At the DFT (r2SCAN) level, a Zn atom (bonded to 3 O; 3.92 Å from the defect) at an O vacancy (charge 0; the missing O was bonded to 1 Ga and 3 Zn; nearest metals Zn at 1.6 Å, Ga at 1.6 Å, Zn at 2.4 Å, Zn at 2.4 Å and Ga at 3.2 Å) in a-GaZnO (Ga:Zn = 1:5) (remark: such values missed their lab check; a learned potential made the glass) shows a nuclear quadrupole coupling constant C_Q of ⁶⁷Zn of 57.9 MHz and an asymmetry parameter η of the electric field gradient tensor of 0.15.
According to hybrid DFT (HSE06), the oxygen-vacancy–hydrogen complex near the interface of a-Al2O3-capped β-Ga2O3(-201) (a-Al2O3 side of interface 1, d = 3.1 Å) (remark: one site in one model; one charge is only metastable; the passivant doesn't stay bonded at the defect; includes a wider rearrangement of the stack; its depth differs with its charge; this method missed its lab check) has an E(+3/+2) − E_V(β-Ga2O3) of 5.02 eV.
At the r2SCAN+rVV10//rev-vdW-DF2 level, CH2 adsorbed on Ru(0001) precovered with 9.8 CO per nm² (1.02 nm² cell) (remark: the same calculation in rev-vdW-DF2 missed its lab check on clean surfaces) shows a reaction energy of formation from gaseous CH4 and gaseous H2 of 0.63 eV and an adsorption energy penalty vs. the clean surface (positive = weaker binding) of 0.26 eV.
At the ωB97M-V//ωB97X-D3(BJ) level, gas-phase oxidative addition of H2S at Rh(C2H4)2(acac) to form RhH(C2H4)2(acac)(SH) (acac: acetylacetonate) (remark: this method missed its lab check on activation energies) shows a 298 K activation enthalpy for the singlet channel measured from the separated-reactant asymptote of 65.1 kJ/mol.
According to PBEsol at r2SCAN's lattice, Sb_Sn-N_O in rutile tin dioxide (charge 0, Cs symmetry, local vibrational mode: the only one) (remark: its lab check passed, but had no case like this) has a harmonic wavenumber ν̃ of 848 1/cm.
According to hybrid DFT (HSE06), Mn_Ga-As_N in hexagonal gallium nitride (charge 0, spin 2, about C3v symmetry, nucleus: Ga with 3 N at 1.93 to 1.94 Å and 1 As at 2.30 Å, 3.86 Å from the atom with the most spin, mean of 3 alike) has a nuclear quadrupole coupling constant (NQCC) of gallium-69 of 8.78 MHz, a η_Q of 0.84, a spin density integrated over the atom's Voronoi cell of 0.001 electrons, a s-orbital spin population in the atom's PAW sphere of 0.002 electrons, a PAW-sphere p spin population of the atom of 0.004 electrons and a d-projected spin magnetization within the atom's PAW sphere of -0.001 electrons.
According to r2SCAN with half a core hole, an O atom (neighbours Zn at 1.99 Å (which has 3 O), Ga at 1.99 Å (5 O), Ga at 2.05 Å (5 O), In at 2.20 Å (6 O); 2.74 Å from the defect) at an O vacancy (charge 0; the missing O was bonded to 1 Ga and 2 Zn; nearest metals Ga at 1.5 Å, Zn at 1.7 Å, Zn at 1.9 Å, Ga at 2.7 Å and Ga at 2.7 Å) in amorphous InGaZnO4 cooled from the melt at 270 K/ps (remark: such values missed their lab check; a learned potential made the glass; includes a lasting rearrangement of the glass) has an O K-edge absorption onset shift relative to the same atom without the defect of 0.09 eV and a shift in the center of gravity of the O K-edge absorption relative to the same atom without the defect of -0.48 eV.
At the DD-PBE0 on HSE06 geometries level, C on O's site next to interstitial Cu in monoclinic HfO2 (space group P21/c) (charge 0, spin 1/2, on the O site with 4 Hf at a mean 2.20 Å, about C1 symmetry, nucleus: Cu with 1 C at 1.87 Å, 2 O at 1.91 to 1.98 Å and 3 Hf at 2.59 to 2.72 Å, part of the defect, 1.87 Å from the atom with the most spin) (remark: transition-metal guests' couplings missed their lab check; the orbital term is left out, and may be large) shows a dipolar ⁶³Cu hyperfine coupling A_dip (A∥ = A_iso + 2A_dip) of -48.4 MHz.
At the ωB97M-V//r2SCAN+rVV10 level, the reaction O-ZnCl* + H → O-Zn* + HCl (ligand's removal by a hydrogen atom; following O-H* + ZnCl2 → O-ZnCl* + HCl; the grafted Zn is bonded to one O and one OH of the surface) on α-cristobalite SiO2(101) surface with a single-silanol density of 4.9 nm⁻² (1.63 nm² surface cell) (remark: not checked against measurements) shows a reaction energy with both reactants and products at infinite separation of 0.33 eV, a pre-desorption reaction energy, from separated reactants to adsorbed products of -0.15 eV and an E_des of the gaseous product of 0.48 eV.
According to rev-vdW-DF2//r2SCAN+rVV10, the reaction Sn* + 4 F* + 3 CH3OH(g) → Sn vacancy + SnF(OCH3)3(g) + 3 HF(g) at a top Sn atom (originally bonded to 6 F) on (001)-oriented SnF4 surface (1.65 nm² surface cell) (remark: r2SCAN+rVV10 missed its lab check on which materials etch) has an overall reaction energy per removed atom of 4.01 eV.
According to DFT (r2SCAN), interstitial H in amorphous In-Sn oxide (In:Sn = 5:1) (155-atom sample no. 5, Fermi level at the conduction band minimum, against ½H2) (remark: a learned potential made the glass; the activation energy is too high, to judge by measurements on In-Ga-Zn oxides) has an E_form,min + E_mig (long-range), charge +1 of -0.43 eV.
At the DFT (r2SCAN) level, an O atom (bonded to 1 In and 3 Zn; 2.52 Å from the defect) at interstitial H (charge -1; as H on metal; nearest metals Zn at 1.6 Å, Zn at 1.7 Å, In at 3.0 Å, Zn at 3.0 Å and In at 3.1 Å) in a-InZnO (In:Zn = 1:3) (remark: not checked against measurements; a learned potential made the glass; the structure isn't a minimum in HSE06; usually not the lowest form at this charge; without the cell's charged background, about 0.2 eV higher per unit of positive charge; with the core hole its sign may differ) shows an initial-state O 1s core-level binding energy shift relative to the O average in the defect-free film of 0.06 eV and an O 1s binding energy shift in the initial-state approximation, relative to the same atom without the defect of -0.39 eV.
At the RPBE on rescaled PBEsol geometries level, the solute In on the (110) surface of W (space group Im-3m) (unreconstructed, with the step along [1-11], on the vicinal (5 4 -1) surface with terraces 11.6 Å wide, one In per 8.2 Å of step) (remark: the same calculation in r2SCAN+rVV10 missed its lab check) shows a step binding energy (most stable step site vs. most stable terrace site, positive if the step is favored) of 0.38 eV, a change in step energy per unit length on moving In from the terrace to the step of -46 meV/Å, a dilute-limit Boltzmann estimate of log10(best step site occupancy/best terrace site occupancy) at 25 °C of 6.4, a dilute-limit Boltzmann estimate of log10(best step site occupancy/best terrace site occupancy) at 200 °C of 4.0 and a dilute-limit Boltzmann estimate of log10(best step site occupancy/best terrace site occupancy) at 400 °C of 2.8.
According to r2SCAN+rVV10//rev-vdW-DF2, atomic I on H-precovered (19.2 nm⁻²) Al-terminated θ-CuAl2(001) (surface cell area 1.46 nm²) (remark: the same calculation in rev-vdW-DF2 missed its lab check on clean surfaces; the layer rearranges into a higher form than its reference, and a lower one may exist) has an E_ads (negative if bound) of -2.72 eV and an adsorption energy penalty vs. the clean surface (positive = weaker binding) of 0.26 eV.
According to HSE06 on r2SCAN+rVV10 geometries, a one-layer AgInP2Se6 sheet adopting the CuInP2S6 structure (polarization down, relaxed from polar initial positions) (remark: not checked against measurements; it has no polar well) has an electrostatic potential offset of the upper vacuum from the lower vacuum of -0.001 V.
At the rev-vdW-DF2 level, the reaction Ta(CH3)3(NH2)Cl2* + H* → Ta(CH3)2(NH2)Cl2* + CH4* on N-terminated ε-TaN(10-11) (remark: this method puts whole depositions too far uphill; a bond is so stretched that an adsorbate may be little more than its pieces; a pose with a barely broken bond is lower) shows a ΔE_rxn (species adsorbed separately) of -1.37 eV.
According to r2SCAN+rVV10, the TiI4/monoclinic ZrO2(-111) adsorption system, bare surface (associative (non-dissociative) adsorption at 0.75 nm⁻²) (remark: at best metastable, as a reacted form is lower in r2SCAN+rVV10) has a slab deformation energy of 2.03 eV, an E_def(adsorbate) of 2.43 eV, an interaction energy between the deformed adsorbate and the deformed surface of -7.67 eV, a dispersion component of the adsorption energy from the nonlocal correlation functional of -0.79 eV, a zero-point energy change upon adsorption (ΔZPE) of 0.02 eV and a highest harmonic vibrational frequency of the adsorbate of 806 1/cm.
At the DFT (r2SCAN) level, an O atom (bonded to 2 In and 1 Zn; 3.51 Å from the defect) at an O vacancy (charge 0; the missing O was bonded to 4 Zn; nearest metals Zn at 1.5 Å, Zn at 1.6 Å, Zn at 1.7 Å, Zn at 2.9 Å and Zn at 3.2 Å) in amorphous In-Ga-Zn oxide (In:Ga:Zn = 5:1:6) (remark: such values missed their lab check; a learned potential made the glass; the sign means little, as η is near 1) shows a NQCC C_Q for ¹⁷O of 4.76 MHz and an asymmetry parameter η of the electric field gradient tensor of 0.95.
At the DFT (r2SCAN) level, the point defect Ag_C in C (carbon) (space group Fd-3m, #227) (overall spin moment 2 μB when the defect charge is -1, 1 μB when it is -2) (remark: the spin is unsure; this method missed its lab check) shows an ε(−/2−) − E_v of 3.92 eV and an E_c − ε(−/2−) of 0.44 eV.
According to r2SCAN ΔSCF, a Zn atom (neighbours O at 1.85, 1.93 and 2.02 Å; H at 1.86 Å; nearest metal Zn at 2.84 Å; 1.86 Å from the defect) at an O vacancy holding one H (charge +1; as H on metal; the missing O was bonded to 1 In and 3 Zn; nearest metals In at 1.8 Å, Zn at 2.1 Å, Zn at 2.3 Å, Zn at 3.1 Å and Zn at 3.3 Å) in a-InZnO (In:Zn = 1:1) (remark: not checked against measurements; a learned potential made the glass; includes a lasting rearrangement of the glass; without the cell's charged background, about 0.2 eV higher per unit of positive charge) has a Zn 2p chemical shift in binding energy, referenced to the average of all Zn sites in the defect-free film of 0.19 eV.
At the TASK on r2SCAN geometries level, the Ia-3 phase of In2O3 with phosphorus incorporated at 3.12% of its indium sites (9.5×10²⁰ dopants per cm³) (neutral impurity under periodic boundary conditions, site surrounded by 6 O, site-symmetry group 2, cell held at the undoped r2SCAN lattice, without spin-orbit coupling) (remark: the same calculation in HSE06 missed its lab check) shows a theoretical ΔE_g on doping (host-like band edges) of -0.144 eV.
At the LAK on r2SCAN geometries level, GaSb (F-43m) with C on 1.56% of the Sb sites (2.7×10²⁰ cm⁻³) (periodic array of neutral dopants, at the undoped r2SCAN+rVV10 lattice, no spin-orbit coupling) (remark: not checked against measurements) shows a Fermi level position below the VBM in a rigid-band model of the undoped host with the same number of holes of 0.164 eV and a DOS(E_F) of the pristine host under equivalent rigid-band hole doping of 2.6e+21 per eV per cm³.
At the B3LYP-D4/C-PCM with no outer waters level, [Cu(C2H4NO2)(H2O)](aq) (distorted T-shaped, singlet, ligand bound by 1 O on N and 1 carbonyl O, protonated at amide N; ligand, in any protonation state: acetohydroxamate) shows a bond length from Cu to the ligand's O on N of 1.932 Å, a Cu–O (ligand carbonyl) bond distance of 2.256 angstrom and a Cu–OH₂ distance of 1.959 angstrom.
According to r2SCAN on HSE06 geometries, V_Si-Sn_Ge in zinc blende Si0.5Ge0.5 (an ordered alloy, charge -1, spin 1/2, about Cs symmetry, nucleus: Si with 4 Ge at 2.40 to 2.46 Å, 4.54 Å from the atom with the most spin) (remark: sensitive to the k-mesh) has a spin density integrated over the atom's Voronoi cell of -0.008 electrons.